Computed values

## Ca4ReN5 (I4)
DFT (r2SCAN) results
conduction-band effective mass: 3.00 m_0